DFT results

## 2H-AlN, B-H pair (B_{Al}–Hᵢ)
hybrid DFT (HSE06) results
remark: shallow levels aren't counted
upper limit of the stable charge-state range: 1 e
lowest charge at which the defect is stable: -1 e

## wurtzite ZnO (P63mc), N on O's site next to interstitial Li
hybrid DFT (HSE06) results
remark: N_O–Li_i(+4) may not be converged; shallow levels aren't counted
upper limit of the stable charge-state range: 4 e